{"compound": "rock-salt-structured CaO with Ca-site Zn substitution (2 in 16 f.u.)", "system": "one quasi-random cell, stress-free, space group Fmm2, pseudocubic axes a ≤ b ≤ c", "method": "r²SCAN+rVV10", "remark": "not checked against measurements", "a-axis length [Å]": 4.715, "b lattice parameter [Å]": 4.716, "lattice constant c [Å]": 4.716, "cell volume per formula unit [Å³]": 26.21, "maximum deviation from 90° of the angles between lattice vectors [degrees]": 0.1}
{"compound": "diamond(100)-(2×1), with one H on each dimer atom, after adsorbing 7.9 O per nm²", "system": "1.01 nm² cell", "method": "r²SCAN+rVV10", "remark": "from a provisional projection", "avg. O–C ICOHP, added O bonded to 1 C and 1 H [eV]": -12.20, "mean oxygen–carbon bond order ICOBI for newly added oxygen bonded to 1 carbon and 1 hydrogen": 0.96, "mean O-H ICOHP for added O bonded to 1 C and 1 H [eV]": -9.11, "average O–H bond order (ICOBI) for added O coordinated to 1 C and 1 H": 0.71}
{"compound": "a-Si4O5N2", "system": "reaction Si-N + HCl → Si-Cl + H-N of one molecule with one Si-N bond, single representative site, d(Si–N) = 1.71 Å, attacked Si coordination: 1 O + 3 N, leaving N coordination: 3 Si, ∠Si–N–Si = 113° and 119° to the breaking bond", "method": "PBE0-D3(BJ) on r²SCAN+rVV10 geometries", "remark": "the same calculation in r2SCAN+rVV10 missed its lab check on reaction energies; a learned potential made the glass; the attacked bond doesn't fully break", "reaction energy relative to the gas-phase molecule and the pristine glass (negative = exothermic) [eV]": 1.09}
{"compound": "InAl3As4", "space_group": "P-43m", "system": "Au on Al's site, an ordered alloy", "method": "HSE06", "E_ZPL (hole capture, initial charge -2) [eV]": 1.15, "Franck–Condon shift for hole capture at charge -2 [eV]": 0.17, "mean phonon energy E_ph for capture of a hole by the -2 charge state [meV]": 25, "HR factor S, lower limit (h⁺ capture, charge state -2)": 6.7, "classical activation energy for non-radiative capture of a hole by the defect with charge -2 [eV]": 1.45, "peak emission energy E_em for hole capture at charge -2 (if radiative) [eV]": 0.98}